Simulation summary

We ran rev-vdW-DF2 on the dissociation of adsorbed SiCl<sub>4</sub> into adsorbed SiCl<sub>3</sub> and Cl on the Si-terminated (111) surface of C54-phase TiSi<sub>2</sub> with 8.8 preadsorbed Si atoms per nm² (A = 1.36 nm²) (remark: this method missed its lab check on clean surfaces' barriers; DFT didn't follow the whole path) and found that its activation energy from the adsorbed reactant is 0.63 eV, its E<sub>a</sub>,rev (from separately adsorbed products) is 1.25 eV and its E<sub>TS</sub> − E(gas-phase reactant) is 0.24 eV.